Computed values

Formula; Symmetry; Theory; Result
LaPd2PtB; P4mm; r2SCAN; "ρph(300 K) along the best-conducting direction (r2SCAN) 10.77 uOhm cm; resistivity anisotropy ρ_max/ρ_min (r2SCAN) 1.42; ρph(77 K) from Ziman's formula with r2SCAN 2.33 uOhm cm; phonon-limited temperature coefficient of resistivity α (r2SCAN, 300 K) 0.377 % per K; Drude transport lifetime τtr at room temperature 25.6 fs; r2SCAN plasma frequency 3.77 eV"
Hf3B2C2; R-3m; r2SCAN; "ρph(300 K) along the best-conducting direction (r2SCAN) 12.74 uOhm cm; resistivity anisotropy ρ_max/ρ_min (r2SCAN) 1.12; electron-phonon resistivity at 77 K in the Ziman approximation 1.12 uOhm cm; phonon-limited temperature coefficient of resistivity α (r2SCAN, 300 K) 0.502 % per K; Drude relaxation time at room temperature (r2SCAN) 20.0 fs; r2SCAN plasma frequency 4.23 eV"
cubic MgCuGe; F-43m; r2SCAN; "ρph(300 K) along the best-conducting direction (r2SCAN) 7.70 uOhm cm; resistivity anisotropy ρ_max/ρ_min (r2SCAN) 1.00; ρph(77 K) from Ziman's formula with r2SCAN 1.15 uOhm cm; phonon-limited temperature coefficient of resistivity α (r2SCAN, 300 K) 0.365 % per K; Drude relaxation time at room temperature (r2SCAN) 12.5 fs; r2SCAN plasma frequency 7.12 eV"
tetragonal W2Tc5Ge2; I4/mmm; r2SCAN; "ρph(300 K) along the best-conducting direction (r2SCAN) 23.65 uOhm cm; resistivity anisotropy ρ_max/ρ_min (r2SCAN) 7.84; ρph(77 K) from Ziman's formula with r2SCAN 5.07 uOhm cm; phonon-limited temperature coefficient of resistivity α (r2SCAN, 300 K) 0.363 % per K; Drude relaxation time at room temperature (r2SCAN) 6.2 fs; r2SCAN plasma frequency 4.85 eV"
rhombohedral DyScSb2; R-3m; r2SCAN; "ρph(300 K) along the best-conducting direction (r2SCAN) 18.85 uOhm cm; resistivity anisotropy ρ_max/ρ_min (r2SCAN) 1.02; ρph(77 K) from Ziman's formula with r2SCAN 2.95 uOhm cm; phonon-limited temperature coefficient of resistivity α (r2SCAN, 300 K) 0.362 % per K; Drude relaxation time at room temperature (r2SCAN) 40.7 fs; r2SCAN plasma frequency 2.51 eV"
cubic CoNiBe2; Fm-3m; r2SCAN; "ρph(300 K) along the best-conducting direction (r2SCAN) 3.37 uOhm cm; resistivity anisotropy ρ_max/ρ_min (r2SCAN) 1.00; ρph(77 K) from Ziman's formula with r2SCAN 0.25 uOhm cm; phonon-limited temperature coefficient of resistivity α (r2SCAN, 300 K) 0.446 % per K; Drude relaxation time at room temperature (r2SCAN) 39.5 fs; r2SCAN plasma frequency 6.06 eV"
tetragonal CsCo2As2; I4/mmm; r2SCAN; "ρph(300 K) along the best-conducting direction (r2SCAN) 15.31 uOhm cm; resistivity anisotropy ρ_max/ρ_min (r2SCAN) 10.53; ρph(77 K) from Ziman's formula with r2SCAN 3.31 uOhm cm; phonon-limited temperature coefficient of resistivity α (r2SCAN, 300 K) 0.366 % per K; Drude transport lifetime τtr at room temperature 24.4 fs; r2SCAN plasma frequency 3.02 eV"
ScNiGa2; Cmcm; r2SCAN; "ρph(300 K) along the best-conducting direction (r2SCAN) 14.20 uOhm cm; resistivity anisotropy ρ_max/ρ_min (r2SCAN) 1.76; ρph(77 K) from Ziman's formula with r2SCAN 2.80 uOhm cm; phonon-limited temperature coefficient of resistivity α (r2SCAN, 300 K) 0.367 % per K; Drude relaxation time at room temperature (r2SCAN) 14.6 fs; r2SCAN plasma frequency 4.14 eV"